{"formula": "tetragonal Cs₄Mn₃Cl₁₀", "sg": "I4/mmm", "xc": "r²SCAN+U+rVV10", "number of 5p electrons per cesium atom in filled states": 6.0, "band center ε_5p − E_VBM of occupied Cs states [eV]": -6.27, "number of 3d electrons per manganese atom in filled states": 5.2, "band center ε_3d − E_VBM of occupied Mn states [eV]": -2.50, "number of 3p electrons per chlorine atom in filled states": 5.7, "band center ε_3p − E_VBM of occupied Cl states [eV]": -1.68}
{"formula": "orthorhombic Y₂AlGe₂", "sg": "Immm", "xc": "DFT-r2SCAN", "V/N [Å^3/atom]": 21.4}
{"formula": "MoCr2Ga", "sg": "P42/mmc", "xc": "DFT-r2SCAN", "electric field gradient V_zz at Mo [×10²¹ V/m²]": 10.4, "Mo quadrupolar asymmetry parameter η_Q": 0.43, "magnitude of C_Q(Mo) [MHz]": 5.51, "maximum molybdenum nuclear quadrupole resonance (NQR) frequency [MHz]": 1.60, "electric field gradient V_zz at Cr [×10²¹ V/m²]": 2.92, "Cr quadrupolar asymmetry parameter η_Q": 0.87}
{"formula": "orthorhombic KNa₂P", "sg": "Pmmn", "xc": "r²SCAN+rVV10", "⟨V_Bader⟩(K) [Å^3]": 26.1, "⟨V_Bader⟩(Na) [Å^3]": 12.2, "⟨V_Bader⟩(P) [Å^3]": 59.4}
{"formula": "In3GaO6", "sg": "Cmc21", "xc": "DFT-HSE06", "calculated smallest valence-to-conduction band separation at the same k-point [eV]": 2.24, "calculated fundamental gap including spin–orbit effects [eV]": 2.25}
{"formula": "RbMo3Te3", "sg": "P63/m", "xc": "r²SCAN+rVV10", "luminous transmittance T_lum for a 10 nm thin film [%]": 35, "spectral width of the indefinite-permittivity range [eV]": 0.31, "average interband ε₂ between 800 and 2500 nm": 1.6}
{"formula": "monoclinic Mg₂Cu₂SbAs", "sg": "Pm", "xc": "DFT-r2SCAN", "ħω_p [eV]": 1.23, "root-mean-square Fermi velocity [×10⁵ m/s]": 3.80, "λ × ρ_0 [×10⁻¹⁶ Ω m²]": 132, "minimum plasma frequency [eV]": 1.16, "highest plasma frequency ω_p in any direction [eV]": 1.27, "resistivity–mean free path product along the best axis [×10⁻¹⁶ Ω m²]": 124}
{"formula": "β-silver metavanadate", "sg": "C2/m", "xc": "DFT-r2SCAN", "electron effective mass along b [m_0]": 2.0, "effective electron mass at 9° to the a direction [m_0]": 2.1, "effective electron mass at 9° to the ab-plane normal [m_0]": 21}
{"formula": "Hf3IrCu2Al3", "sg": "P-62m", "xc": "DFT-r2SCAN", "unscreened free-electron (Drude) plasma energy [eV]": 3.21, "minimum Drude plasma frequency over polarization directions [eV]": 2.71, "lowest-energy plasmon [eV]": 16.58, "solar absorptivity of the opaque material [%]": 47, "luminous transmittance T_lum for a 10 nm thin film [%]": 26, "spectral width of the indefinite-permittivity range [eV]": 0.00}
{"formula": "C12H24B2F8Na5NdO21", "sg": "R32", "xc": "r²SCAN+rVV10", "number of 5d electrons per neodymium atom in filled states": 1.2, "band center ε_5d − E_VBM of occupied Nd states [eV]": -3.55, "number of 1s electrons per hydrogen atom in filled states": 0.5, "band center ε_1s − E_VBM of occupied H states [eV]": -5.62, "number of 2p electrons per boron atom in filled states": 0.8, "band center ε_2p − E_VBM of occupied B states [eV]": -6.29}
{"formula": "tetragonal RbPb₂Br₅", "sg": "I4/mcm", "xc": "r²SCAN+rVV10", "band center ε_4p − E_VBM of occupied Br states [eV]": -1.36}
{"formula": "monoclinic C₆H₁₆N₂O₆", "sg": "P2₁", "xc": "r²SCAN+rVV10", "elastic stiffness C44 [GPa]": 6.7, "elastic stiffness C55 [GPa]": 5.5, "elastic stiffness C66 [GPa]": 16.2, "elastic stiffness C15 [GPa]": -1.1, "elastic stiffness C25 [GPa]": -1.5, "elastic stiffness C35 [GPa]": -1.1}
{"formula": "tetragonal Nb₂MoRh₉", "sg": "P4/mmm", "xc": "DFT-r2SCAN", "interband contribution to ε_2 at 3 eV": 32, "interband contribution to ε_2 at 5 eV": 7.5}
{"formula": "hexagonal YIr₃Zn₂", "sg": "P6/mmm", "xc": "DFT-r2SCAN", "V/N [Å^3/atom]": 16.8}
{"formula": "monoclinic SnVTe₄", "sg": "C2/m", "case": "119Sn Mössbauer spectrum", "xc": "r²SCAN+rVV10", "Sn isomer shift relative to CaSnO₃ or SnO₂ [mm/s]": 2.12, "ΔE_Q(Sn) [mm/s]": 0.08, "electric field gradient V_zz at Sn [×10²¹ V/m²]": -0.87, "Sn quadrupolar asymmetry parameter η_Q": 0.86}
{"formula": "BaSrAu2As2", "sg": "P-3m1", "xc": "r²SCAN+rVV10", "remark": "metallic, and in good metals electrons carry most of the heat", "Pugh ratio (K/G)": 1.69, "longitudinal sound velocity [km/s]": 3.71, "transverse sound velocity [km/s]": 2.13, "average sound velocity [km/s]": 2.37, "Debye temperature (Θ_D) [K]": 239, "κ_L,min [W/(m·K)]": 0.51}